Simulation summary

We ran PBEsol on monoclinic InAl3AsSb3 (No. 8) and found that its bulk modulus K is 54 GPa.

When monoclinic Rb2NaInI4 (No. 10) is calculated with PET-OMat-S (machine-learned potential), the bulk modulus K is 11 GPa.

We ran PBEsol on rhombohedral TaNb5C3 (No. 146) and found that its bulk modulus K is 241 GPa.

When GaAl2PAs2 (I-4m2) is calculated with LDA, the bulk modulus K is 81 GPa.

When monoclinic CuAl2Se3Br (No. 8) is calculated with SevenNet-0 (machine-learned potential), the bulk modulus K is 34 GPa.

We ran HSE06 on hexagonal MgPd2Cd3 (No. 191) and found that its bulk modulus K is 77 GPa.

We ran PET-OMat-S (machine-learned potential) on MgHg2ZnTe4 (P-4m2) and found that its bulk modulus K is 35 GPa.

We ran PBEsol on orthorhombic TiTaRuAl (No. 47) and found that its bulk modulus K is 187 GPa.